DFT results

hexagonal GaPd2La in P6_3/mmc, on the lattice of ScPd2Ga; HSE06; theoretical band gap: 0.00 eV
NiAs-type titanium monosulfide, -2.4% biaxial strain in the (10-10) plane; HSE06; theoretical band gap: 0.00 eV
monoclinic WNbTaSi6 in P2; LDA (VWN); theoretical band gap: 0.00 eV
PtCu in P63/mmc; HSE12; theoretical band gap: 0.00 eV
Rb2ZnGeTe4 in I-42m; HSE06; theoretical band gap: 1.38 eV
Mg6ZrS8 in Fm-3m; GW (G₀W₀@HSE06); theoretical band gap: 3.72 eV
orthorhombic Nb2TaTi in Pmmm, on the lattice of TiTaW2; HSE06; theoretical band gap: 0.00 eV
PtS in P42/m, -1.5% biaxial strain in the (001) plane; PBEsol; theoretical band gap: 0.22 eV; vs measured: PtS (tetragonal, B17, P42/mmc): band gap 0.64 eV (polycrystal, thermal gap, p-type)
cubic Pt3Nb in Pm-3m; SCAN; theoretical band gap: 0.00 eV
hexagonal copper aluminum disulfide (CuAlS2) in P6_3/mmc, +2.4% uniaxial strain along [11-20]; LDA; theoretical band gap: 1.16 eV; vs measured: unstrained CuAlS2 (chalcopyrite, I-42d): band gap 3.49 eV
monoclinic Nb2Ta2Ti in C2/m; PBEsol; theoretical band gap: 0.00 eV
tetragonal TiYSe in P4/nmm; PBEsol; theoretical band gap: 0.00 eV